Q: What does DFT-r2SCAN give for scandium on the zirconium site complexed with silicon on the zirconium site in baddeleyite (ZrO₂) (charge -1) (remark: such values missed their lab check, which had only other elements)?
A: The initial-state Zr 3d binding-energy shift from the perfect crystal (one atom 3.2 Å from the defect's centre) is -0.05 eV, the initial-state Zr 3d binding-energy shift from the perfect crystal (one atom 3.8 Å from the defect's centre) is -0.38 eV, the initial-state Zr 3d binding-energy shift from the perfect crystal (one atom 4.3 Å from the defect's centre) is -0.21 eV and the initial-state Zr 3d binding-energy shift from the perfect crystal (one atom 5.5 Å from the defect's centre) is -0.36 eV.

Task: estimate the DFT-r2SCAN result for La on Zr's site next to N on O's site in HfZrO4 [Pc] (polar orthorhombic phase, Hf and Zr in alternate (001) planes, charge +2, on the O site with 2 Hf at 2.04 to 2.13 Å and 1 Zr at 2.17 Å) (remark: such values missed their lab check, which had only other elements).
Answer: initial-state Zr 3d binding-energy shift from the perfect crystal (one atom 4.6 Å from the defect's centre) 0.54 eV